DFT results

Compound & Symmetry & Theory & Result \\
\hline
Mg4Nb2O9 & P-3c1 & r2SCAN meta-GGA & frequency of the highest optical mode at q = 0 neglecting LO–TO splitting 807 cm-1; position of the strongest Raman peak between 700 and 1400 cm⁻¹ 807 cm-1; scattering efficiency S of the strongest band at Raman shifts from 700 to 1400 cm⁻¹ 190.6 10⁻⁹ per cm and steradian; fraction of the full spectrum's integrated Raman intensity due to the strongest line from 700 to 1400 cm⁻¹ 39 %; total Raman scattering efficiency in the 700–1400 cm⁻¹ range (excluding LO modes) 190.6 10⁻⁹ per cm and steradian \\
CaAs & P$\bar{6}$2m, hexagonal & r2SCAN meta-GGA & frequency of the highest optical mode at q = 0 neglecting LO–TO splitting 249 cm-1; min. optical phonon freq. 91 cm-1; frequency of Ca vibrating in phase with its periodic images 182.3 cm-1 \\
Ga$_3$RuY & Pm$\bar{3}$m, cubic & r2SCAN meta-GGA & frequency of the highest optical mode at q = 0 neglecting LO–TO splitting 251 cm-1; min. optical phonon freq. 71 cm-1; frequency of Y vibrating in phase with its periodic images 157.7 cm-1 \\
BaPdSb2 & Cmcm & r2SCAN meta-GGA & frequency of the highest optical mode at q = 0 neglecting LO–TO splitting 158 cm-1; min. optical phonon freq. 44 cm-1; frequency of Ba vibrating in phase with its periodic images 79.3 cm-1 \\